amorphous HfO2 film surface with an areal OH density of 6.7/nm², reaction O-H* + ZnEt2 → O-ZnEt* + C2H6 (ZnEt2 = diethylzinc), 1.19 nm² periodic slab model by r2SCAN+rVV10 (remark: not checked against measurements; one patch of a glass that a learned potential made) -> ΔE_rxn (separated reactants → adsorbed products) -2.24 eV, reaction energy from the separated reactants to the separated products -1.92 eV, overall energy change from isolated reactants to isolated products (with annealing of the surface) -2.03 eV, desorption energy of the gaseous by-product 0.31 eV